Simulation summary

Calculations on Sn2InSbSe5 (Cmc21) with r2SCAN+rVV10 (remark: doubtful) yield a hole eff. mass (directional harmonic avg.) of 0.415 m0. Calculations on MgZn2WN4 (I-42m) with LDA (remark: doubtful) yield a hole eff. mass (directional harmonic avg.) of 0.869 m0. With PBEsol+D3(BJ), we obtain for B4P3Sb (I-42m) a hole eff. mass (directional harmonic avg.) of 0.275 m0. With r2SCAN+rVV10, we obtain for a sheet of NiCO5 (P1) (1-layer slab) (remark: doubtful: the run may have ended in a false, metastable or unconverged electronic or spin state) a hole eff. mass (directional harmonic avg.) of 1.849 m0 and a maximum atom-resolved spin moment of 1.463 μB. Calculations on InGeTe3 (P-31m) with vdW-DF-cx (remark: doubtful: the gap is so narrow that the bands may be inverted) yield a hole eff. mass (directional harmonic avg.) of 0.226 m0. Calculations on ordered AgAlSTe0.5Se0.5 (P1) with PBEsol yield a hole eff. mass (directional harmonic avg.) of 0.360 m0, a modulus of rigidity (Hill average) of 19.04 GPa, an isotropic Young's modulus in the Voigt–Reuss–Hill (VRH) scheme of 51.80 GPa, a highest zone-center phonon frequency of the computed cell of 419.9 cm⁻¹, a mixing enthalpy with respect to Cc AgAlSTe and Cc AgAlSSe of 4.615 meV/atom and an isotropic Poisson ratio (VRH) of 0.360. Calculations on ordered MoS0.5Te1.25Se0.25 (Pm) with r2SCAN+rVV10 yield a hole eff. mass (directional harmonic avg.) of 1.715 m0, a modulus of rigidity (Hill average) of 29.81 GPa, an isotropic Young's modulus in the Voigt–Reuss–Hill (VRH) scheme of 72.54 GPa, a mixing enthalpy with respect to Pmn21 Mo2STe3 and Pmn21 Mo2SSe3 of 0.634 meV/atom and an isotropic Poisson ratio (VRH) of 0.217. With HLE16, we obtain for Nb2Co2GaSb (I-42d) (remark: doubtful: the gap is so narrow that the bands may be inverted) a hole eff. mass (directional harmonic avg.) of 0.301 m0. With r2SCAN+D3(BJ), we obtain for ordered Al0.125In0.125Ga0.75Te0.5Se0.5 (P1) a hole eff. mass (directional harmonic avg.) of 0.276 m0 and a mixing enthalpy with respect to Cm InGa3Te2Se2 and Cm AlGa3Te2Se2 of -0.188 meV/atom. Calculations on RbGaPH (P3m1) with LDA yield a hole eff. mass (directional harmonic avg.) of 0.544 m0. With r2SCAN, we obtain for ordered Sr0.5Ca0.5TiO3 (I-42m) (remark: doubtful) a hole eff. mass (directional harmonic avg.) of 1.766 m0. Calculations on NaTl2CrCl6 (P-3m1) with PBEsol (remark: doubtful) yield a hole eff. mass (directional harmonic avg.) of 3.098 m0. With rVV10, we obtain for HgVO3 (P-1) (remark: doubtful) a hole eff. mass (directional harmonic avg.) of 0.950 m0. With PBEsol, we obtain for BaCaCdAsBi (Cmc21) (remark: doubtful: the gap is so narrow that the bands may be inverted) a hole eff. mass (directional harmonic avg.) of 0.086 m0. Calculations on Tl5InS4 (C2/m) with r2SCAN+rVV10 yield a hole eff. mass (directional harmonic avg.) of 0.587 m0. Calculations on Na2CdSiS4 (I-42m) with LDA yield a hole eff. mass (directional harmonic avg.) of 1.053 m0. With r2SCAN, we obtain for SrSnF6 (Fm-3m) (remark: doubtful) a hole eff. mass (directional harmonic avg.) of 6.085 m0. With AM05+U, we obtain for Ag2AuVSe4 (P-42m) a hole eff. mass (directional harmonic avg.) of 0.512 m0. Calculations on ordered CsCaAs0.25P0.25Sb0.5 (I4mm) with HSE06 (remark: doubtful) yield a hole eff. mass (directional harmonic avg.) of 1.412 m0. With PBEsol, we obtain for MgLi2SiSTe3 (Cm) (remark: doubtful) a hole eff. mass (directional harmonic avg.) of 0.709 m0. Calculations on CaBi2O4 (Fdd2) with BEEF-vdW yield a hole eff. mass (directional harmonic avg.) of 0.693 m0. With r2SCAN+rVV10, we obtain for LaY3Lu2N6 (C2) a hole eff. mass (directional harmonic avg.) of 0.403 m0. With mBEEF, we obtain for YHI2 (R3m) a hole eff. mass (directional harmonic avg.) of 1.630 m0. With r2SCAN+D3(BJ), we obtain for ordered InSe0.875S0.125 (R3m) a hole eff. mass (directional harmonic avg.) of 0.233 m0 and a mixing enthalpy with respect to R-3m InS and R-3m InSe of 1.597 meV/atom. Calculations on Y6S3Te5Se (Cm) with rev-vdW-DF2 yield a hole eff. mass (directional harmonic avg.) of 0.487 m0 and a mixing enthalpy with respect to R3m Y2SSe2 and R3m Y2STe2 of 11.79 meV/atom. Calculations on zinc blende CdTe (F-43m) with GLLB-SC yield a hole eff. mass (directional harmonic avg.) of 0.193 m0. In experiments on it, the hole mass is 0.63 m_e. With mBJ, we obtain for CsMgZn3P3 (Pmm2) a hole eff. mass (directional harmonic avg.) of 0.573 m0. With r2SCAN, we obtain for Ga2V2O7 (C2/m) a hole eff. mass (directional harmonic avg.) of 1.320 m0 and a maximum atom-resolved spin moment of 0.824 μB. With PBEsol+D3, we obtain for La2OS2 (Cmc21) a hole eff. mass (directional harmonic avg.) of 1.311 m0. With r2SCAN+D3(BJ), we obtain for Mo3S3SeTe2 (Cm) a hole eff. mass (directional harmonic avg.) of 0.986 m0. With r2SCAN, we obtain for K2TlVSe4 (I-42m) a hole eff. mass (directional harmonic avg.) of 0.999 m0. Calculations on Sr2Nb2O7 (C2/m) with r2SCAN+D3(BJ) yield a hole eff. mass (directional harmonic avg.) of 1.967 m0.